| Formula | Space group | Theory | Remark | Energy of mixing from Li2ZnIn2Se4S and Li2ZnSc2Se4S in the Cm structure [meV/atom] |
|---|---|---|---|---|
| Li2ZnScInSe4S | Cm, #8 | r2SCAN0 | doubtful: it includes the strain energy of another functional's geometry | -7.811 |